First-principles data

| compound | case | theory | remark | result |
|---|---|---|---|---|
| an adlayer of C2H5 on Rh(111) | 1.01 nm² cell | optB88-vdW//rev-vdW-DF2 | - | average formation energy per adsorbate at a coverage of 1.0 nm⁻², relative to gas-phase CH4 and H2 0.91 eV; average formation energy per adsorbate at a coverage of 2.0 nm⁻², relative to gas-phase CH4 and H2 0.90 eV; average formation energy per adsorbate at a coverage of 3.0 nm⁻², relative to gas-phase CH4 and H2 0.89 eV; average formation energy per adsorbate at a coverage of 4.0 nm⁻², relative to gas-phase CH4 and H2 0.88 eV; average formation energy per adsorbate at a coverage of 5.0 nm⁻², relative to gas-phase CH4 and H2 0.94 eV; average formation energy per adsorbate at a coverage of 6.0 nm⁻², relative to gas-phase CH4 and H2 1.06 eV |
| an adlayer of CH3C on Si-terminated NbSi2(10-12) | 1.53 nm² cell | RPBE//rev-vdW-DF2 | not checked against measurements; the surface itself rearranges; lies above a mixture of thinner and denser layers in rev-vdW-DF2 | average formation energy per adsorbate at a coverage of 5.2 nm⁻², relative to gas-phase CH4 and H2 2.53 eV; average formation energy per adsorbate at a coverage of 9.1 nm⁻², relative to gas-phase CH4 and H2 3.01 eV |
| cyclopentadienyl adsorbates on molybdenum (110) | simulation cell of 1.75 nm² in the surface plane | r2SCAN+rVV10//rev-vdW-DF2 | not checked against measurements; a forced packing, past saturation | average formation energy per adsorbate at a coverage of 4.6 nm⁻², relative to gas-phase CH4 and H2 5.15 eV |
| adlayer of atomic Ni on Ni-terminated δ-Ni2Si(100) (axes b < a < c) | simulation cell of 1.05 nm² in the surface plane | optB88-vdW//rev-vdW-DF2 | not checked against measurements; the surface itself rearranges; lies above a mixture of thinner and denser layers in rev-vdW-DF2 | average formation energy per adsorbate with respect to solid Ni, 19.1 adsorbates/nm² 0.22 eV |
| atomic boron overlayer on the cobalt (0001) surface | simulation cell of 0.85 nm² in the surface plane | optB88-vdW//rev-vdW-DF2 | not checked against measurements; the surface itself rearranges | average formation energy per adsorbate at a coverage of 23.5 nm⁻², relative to gas-phase BH3 and H2 -0.97 eV |
| adlayer of NiCp on Ni/Si-terminated NiSi(111) | simulation cell of 1.54 nm² in the surface plane | RPBE//rev-vdW-DF2 | not checked against measurements; at best metastable in rev-vdW-DF2; a forced packing, past saturation; lies above a mixture of thinner and denser layers in rev-vdW-DF2 | integral formation energy per adsorbate at 4.5 nm⁻², Ni(s)/CH4(g)/H2(g) references 6.79 eV |
| an adlayer of CH3CH(CH3)O on Si-terminated TiSi(210) (axes b < c < a) | 0.97 nm² cell | r2SCAN+rVV10//rev-vdW-DF2 | not checked against measurements; the surface itself rearranges; at best metastable in rev-vdW-DF2; a forced packing, past saturation | integral formation energy per adsorbate at 7.2 nm⁻² coverage, vs. CH4(g), H2O(g) and H2(g) 2.28 eV |
| TaSi2(10-12)-Si surface carrying an atomic F adlayer | simulation cell of 1.53 nm² in the surface plane | rev-vdW-DF2 | not checked against measurements; the surface itself rearranges; lies above a mixture of thinner and denser layers in rev-vdW-DF2 | adsorbate formation energy averaged over the layer, 7.9 nm⁻², with the chemical potential set by F2(g) -3.90 eV |
| adlayer of NiCp on Si-terminated NiSi2(111) | simulation cell of 1.54 nm² in the surface plane | RPBE//rev-vdW-DF2 | not checked against measurements; the surface itself rearranges; at best metastable in rev-vdW-DF2 | integral formation energy per adsorbate at 5.2 nm⁻², Ni(s)/CH4(g)/H2(g) references 7.44 eV |
| an adlayer of NH on Al/Rh-terminated RhAl(110) | 1.01 nm² cell | r2SCAN+rVV10//rev-vdW-DF2 | not checked against measurements; the surface itself rearranges; may be far too high, as forms that rebuild the surface were set aside | average formation energy per adsorbate at a coverage of 13.8 nm⁻², relative to gas-phase NH3 and H2 0.45 eV |
| atomic C overlayer on the Si-Ti co-terminated (0001) face of Ti5Si3 | simulation cell of 1.44 nm² in the surface plane | rev-vdW-DF2 | not checked against measurements | average formation energy per adsorbate at a coverage of 2.1 nm⁻², relative to gas-phase CH4 and H2 -1.43 eV |
| BH adlayer on the Pt(111) surface | simulation cell of 1.29 nm² in the surface plane | r2SCAN+rVV10//rev-vdW-DF2 | the surface itself rearranges; at best metastable in rev-vdW-DF2 | average formation energy per adsorbate at a coverage of 21.8 nm⁻², relative to gas-phase BH3 and H2 -1.30 eV; average formation energy per adsorbate at a coverage of 22.5 nm⁻², relative to gas-phase BH3 and H2 -1.26 eV |
| CH3O-covered Al-terminated γ-TiAl(110) | simulation cell of 1.37 nm² in the surface plane | optB88-vdW//rev-vdW-DF2 | not checked against measurements; the surface itself rearranges | integral formation energy per adsorbate at 7.3 nm⁻² coverage, vs. CH4(g), H2O(g) and H2(g) -0.36 eV |
| CH adlayer on the Si-terminated Mo5Si3(110) surface | simulation cell of 1.01 nm² in the surface plane | RPBE//rev-vdW-DF2 | not checked against measurements; at best metastable in rev-vdW-DF2 | average formation energy per adsorbate at a coverage of 9.9 nm⁻², relative to gas-phase CH4 and H2 1.76 eV; average formation energy per adsorbate at a coverage of 11.9 nm⁻², relative to gas-phase CH4 and H2 2.00 eV |
| adlayer of tmm on Ru(10-15) | 1.35 nm² cell, tmm: trimethylenemethane | RPBE//rev-vdW-DF2 | lies above a mixture of thinner and denser layers in rev-vdW-DF2 | average formation energy per adsorbate at a coverage of 2.2 nm⁻², relative to gas-phase CH4 and H2 3.84 eV |
| an adlayer of Cp on Al/Sc-terminated Al3Sc(111) | 2.03 nm² cell | optB88-vdW//rev-vdW-DF2 | not checked against measurements; the surface itself rearranges; at best metastable in rev-vdW-DF2; a forced packing, past saturation | average formation energy per adsorbate at a coverage of 3.9 nm⁻², relative to gas-phase CH4 and H2 5.03 eV |
| Si-terminated RhSi(011) surface (MnP type, axes b < a < c) with adsorbed O atoms | simulation cell of 1.58 nm² in the surface plane | rev-vdW-DF2 | not checked against measurements; the surface itself rearranges; may be far too high, as forms that rebuild the surface were set aside | adsorbate formation energy averaged over the layer, 8.8 nm⁻², with the chemical potential set by O2(g) -2.61 eV; adsorbate formation energy averaged over the layer, 10.1 nm⁻², with the chemical potential set by O2(g) -2.57 eV; adsorbate formation energy averaged over the layer, 13.9 nm⁻², with the chemical potential set by O2(g) -2.51 eV |
| atomic N overlayer on the Co-Si co-terminated (100) face of CoSi | simulation cell of 1.17 nm² in the surface plane | optB88-vdW//rev-vdW-DF2 | not checked against measurements | adsorbate formation energy averaged over the layer, 0.9 nm⁻², with the chemical potential set by N2(g) -0.09 eV; adsorbate formation energy averaged over the layer, 3.4 nm⁻², with the chemical potential set by N2(g) -0.01 eV |
| adlayer of hfac on Ir(211) | 1.82 nm² cell, hfac: hexafluoroacetylacetonate | r2SCAN+rVV10//rev-vdW-DF2 | not checked against measurements | E_form per adsorbate (average), coverage 0.5 nm⁻², gas-phase references H2O, CH4, HF and H2 8.01 eV; E_form per adsorbate (average), coverage 1.1 nm⁻², gas-phase references H2O, CH4, HF and H2 7.97 eV; E_form per adsorbate (average), coverage 1.6 nm⁻², gas-phase references H2O, CH4, HF and H2 8.13 eV; E_form per adsorbate (average), coverage 2.2 nm⁻², gas-phase references H2O, CH4, HF and H2 8.28 eV; E_form per adsorbate (average), coverage 2.7 nm⁻², gas-phase references H2O, CH4, HF and H2 8.69 eV |
| atomic H overlayer on the Al-Co co-terminated (110) face of CoAl | simulation cell of 0.91 nm² in the surface plane | r2SCAN+rVV10//rev-vdW-DF2 | not checked against measurements; the slab's lower magnetic state isn't used | adsorbate formation energy averaged over the layer, 1.1 nm⁻², with the chemical potential set by H2(g) -0.85 eV; adsorbate formation energy averaged over the layer, 4.4 nm⁻², with the chemical potential set by H2(g) -0.86 eV; adsorbate formation energy averaged over the layer, 6.6 nm⁻², with the chemical potential set by H2(g) -0.82 eV; adsorbate formation energy averaged over the layer, 8.8 nm⁻², with the chemical potential set by H2(g) -0.80 eV; adsorbate formation energy averaged over the layer, 13.2 nm⁻², with the chemical potential set by H2(g) -0.68 eV; adsorbate formation energy averaged over the layer, 15.4 nm⁻², with the chemical potential set by H2(g) -0.64 eV |
| an adlayer of (CH3)3CN on Mo/N-terminated β-Mo2N(001) | 1.62 nm² cell | RPBE//rev-vdW-DF2 | not checked against measurements; the surface itself rearranges; a forced packing, past saturation | integral formation energy per adsorbate at 4.9 nm⁻² coverage, vs. CH4(g), NH3(g) and H2(g) 5.36 eV; integral formation energy per adsorbate at 5.6 nm⁻² coverage, vs. CH4(g), NH3(g) and H2(g) 6.05 eV |
| adlayer of Cp on Si-terminated tetragonal MoSi2(112) | simulation cell of 1.65 nm² in the surface plane | r2SCAN+rVV10//rev-vdW-DF2 | not checked against measurements; the surface itself rearranges | average formation energy per adsorbate at a coverage of 5.4 nm⁻², relative to gas-phase CH4 and H2 6.52 eV |
| Mo3Si(110)-Si surface carrying an atomic H adlayer | simulation cell of 1.35 nm² in the surface plane | rev-vdW-DF2 | not checked against measurements | adsorbate formation energy averaged over the layer, 0.7 nm⁻², with the chemical potential set by H2(g) -0.10 eV; adsorbate formation energy averaged over the layer, 14.8 nm⁻², with the chemical potential set by H2(g) -0.14 eV; adsorbate formation energy averaged over the layer, 17.7 nm⁻², with the chemical potential set by H2(g) -0.14 eV |
| BH adlayer on the Ni(111) surface | simulation cell of 0.85 nm² in the surface plane | rev-vdW-DF2 | not checked against measurements | average formation energy per adsorbate at a coverage of 1.2 nm⁻², relative to gas-phase BH3 and H2 -1.49 eV; average formation energy per adsorbate at a coverage of 4.7 nm⁻², relative to gas-phase BH3 and H2 -1.55 eV; average formation energy per adsorbate at a coverage of 7.1 nm⁻², relative to gas-phase BH3 and H2 -1.56 eV; average formation energy per adsorbate at a coverage of 9.4 nm⁻², relative to gas-phase BH3 and H2 -1.58 eV; average formation energy per adsorbate at a coverage of 11.8 nm⁻², relative to gas-phase BH3 and H2 -1.55 eV; average formation energy per adsorbate at a coverage of 14.2 nm⁻², relative to gas-phase BH3 and H2 -1.49 eV |